Computed values

Crystal	Symmetry	Case	Functional	Remark	Result	observed
MoN (molybdenum mononitride)	#194	K_Mo center (site 1 of 2), 1 in every 16 substituted	r2SCAN+SOC	-	density of states within about 0.4 eV of the Fermi level 0.368 states/eV per atom	-
Al5In2As6Sb	#8	neutral As_Al center (site 2 of 5), supercell size: 42 atoms, reference: pure elements	PET-OMat-S (machine-learned potential)	-	formation energy 1.9 eV	-
Ni2PtCoSi5	#156	(11-20) surface plane, 5.6 Å thin film	HSE06	-	density of states within about 0.2 eV of the Fermi level 0.257 states/eV per atom	-
ordered Mg0.5Zn0.5La	#225	neutral Mg_La center, supercell size: 32 atoms, reference: pure elements	PET-OMat-S (machine-learned potential)	-	formation energy 0.5 eV	-
KB2SbO6	R-3	neutral Cu interstitial, 40-atom cell, from the pure elements	BLYP	doubtful: it includes the strain energy of another functional's geometry	formation energy 2.7 eV	-
BiSO	I4/mmm	neutral S vacancy, 30-atom cell	r2SCAN+D3(BJ)	-	calculated widest gap near the Fermi level 0.902 eV; calculated gap between filled and empty levels 0.902 eV	-
Al3RhMg3Si2	#189	(10-10) surface plane, 5.8 Å thin film	r2SCAN	-	mean distance to the nearest neighbour 2.592 Å; distance between the film's outermost nuclei 4.364 Å; shortest distance between two atoms 2.502 Å	-
NiCoFeMn	#156	-	PBEsol	-	density of states within about 0.2 eV of the Fermi level 1.253 states/eV per atom; mean Fermi velocity 2.538 10⁵ m/s; spin polarisation near the Fermi level -21.55 %; shear modulus (Hill average) 133.3 GPa; Young's modulus (Hill average) 342.3 GPa; elastic constant C11 462.8 GPa	NiCoFeMn (Fm-3m): shear modulus = 77 GPa (polycrystal)
Y3PSb2	#139	(1 0 0) surface plane, 4.2 Å thin film	HSE06	-	calculated band gap 1.0 eV	-
Y8GeP3S4	R-3m	neutral S vacancy (site 1 of 2), 32-atom cell	TM	-	density of states within about 0.4 eV of the Fermi level 0.298 states/eV per atom	-
Sr2Sb2Te	#139	(1 0 0) surface plane, 4.3 Å thin film	HSE06	-	calculated smallest direct gap 1.065 eV	-
InPtSr	#189	(10-10) surface plane, 19.7 Å thin film	LDA	-	work function 2.1 eV	-